r²SCAN run on Mn₄FeCo₃ in #71, (114) surface finished: vacuum work function = 4.7 eV
r²SCAN run on TaCoNi2 in Pmmn, (010) surface finished: vacuum work function = 4.9 eV
r²SCAN run on MnFeCo₂ in #123, (112) surface finished: vacuum work function = 4.1 eV
r²SCAN run on IrCuBe2 in Fm-3m, (100) surface finished: vacuum work function = 4.5 eV
GGA-PBEsol run on Ta11Ru6Hg2 in I4/mmm, (001) surface finished: vacuum work function = 4.0 eV
r²SCAN run on Co2GaAl in Fm-3m, (211) surface finished: vacuum work function = 4.4 eV
r²SCAN run on LaNiRu in #74, (001) surface finished: vacuum work function = 3.0 eV
r²SCAN run on Ta2C in P63/mmc, (21-30) surface finished: vacuum work function = 4.1 eV
r²SCAN run on YTh₂N₂ in #164, (011̄1) surface finished: vacuum work function = 2.9 eV
r²SCAN run on Zr5Ge4 in P41212, (110) surface finished: vacuum work function = 4.2 eV
r²SCAN run on Ti₂RuCu₂ in #139, (105) surface finished: vacuum work function = 4.3 eV
GGA-PBEsol run on Pt₂TlSi in #59, (001) surface finished: vacuum work function = 4.1 eV